Task: estimate the RPBE result for Cu substituting for Ni at the coincidence interface of NiAl(110) with Ta-terminated WC-type TaN(0001) (one solute atom per 1.51 nm², matched at 13:20 surface cells, rotated by 16.1°, TaN strained by 1.5% and -0.6%) (remark: the same calculation in r2SCAN missed its lab check; an idealized interface, with no sites tried inside the TaN; the conductor would break within itself first).
Answer: Rice-Wang change in work of separation per solute atom, solute on the TaN fracture surface (negative if embrittling) 0.18 eV

Q: What does r2SCAN give for As_Si at the coincidence interface of tetragonal MoSi₂(110) with α-quartz SiO₂(0001) terminated by O (1 solute per 1.59 nm², 9:7 surface unit cell match, twist angle 19°, SiO₂ strain 4.4% and 4%) (remark: this method missed its lab check; an idealized interface, with no sites tried inside the SiO2; the partner has distorted; the conductor would break within itself first; the fracture surfaces are metastable; the bare oxygen-rich face may have a lower form)?
A: The Rice-Wang change in work of separation per solute atom, solute on the MoSi₂ fracture surface (negative if embrittling) is -1.53 eV and the change in interfacial work of separation ΔW_sep per area, solute on the MoSi₂ side after fracture is -0.15 J/m^2.